DFT results

InAl3BSb5 (R3m) by r2SCAN+rVV10 -> DOS near EF (about ±0.2 eV) 0.034 states/eV per atom
Ru3Co2Rh3 (Pmm2), +3% shear deformation between [010] and [001] by PET-OMat-S (machine-learned potential) -> strain energy per atom 3.656 meV per atom, shear stress τ 2.932 GPa
lead manganese tungstate (C2/m) by DFT (r2SCAN) -> ⟨dNN⟩ (Mn site, 6-fold coordination) 2.170 Å
Al3GaBP5 (Cm), -1% [001] uniaxial strain by hybrid DFT (HSE06) -> calculated direct band gap 1.779 eV, strain energy per atom 0.710 meV per atom, uniaxial normal stress (compression negative) -1.207 GPa
La2CoSiGe (Cm), -2.4% [100] uniaxial strain by PET-OMat-S (machine-learned potential) -> strain energy per atom 3.403 meV per atom, uniaxial normal stress (compression negative) -1.981 GPa
NaSrHfBiO6 (F-43m) by DFT (r2SCAN) (remark: doubtful) -> calculated direct band gap 2.246 eV
In4Al2P3As3 (P3m1) by DFT (r2SCAN) -> isotropic aggregate VS 2.789 km/s, elastic-constant Debye temperature TD 315.6 K
Au4InGaAl2S8 (Amm2) by DFT-PBEsol -> R(589 nm) 27.02 %, real part of the complex refractive index at 589 nm 3.075, extinction coefficient k at 589 nm 0.498, real part of the complex refractive index at 193 nm 2.204, extinction coefficient k at 193 nm 1.761
NiAuCu2In8 (I4/mmm) by hybrid DFT (HSE06) -> c44 39.82 GPa, Voigt-Reuss-Hill Poisson ratio ν_VRH 0.295, polycrystalline longitudinal sound velocity 3.702 km/s, isotropic aggregate VS 1.997 km/s, elastic-constant Debye temperature TD 239.2 K
Zr2Ti2Mo3N7 (R3m) by PET-OMat-S (machine-learned potential) -> lowest optical-branch frequency at the BZ center (negative for an imaginary mode) 76.10 cm-1
BaInTe2F (P4/mmm) by DFT (r2SCAN) -> bulk modulus K 46 GPa
Cs2HI (P4/mbm), (001) plane strained biaxially by +1%, remaining dimensions unchanged by PET-OMAD-S+D3(BJ) (machine-learned potential) -> lowest optical-branch frequency at the BZ center (negative for an imaginary mode) -37.56 cm-1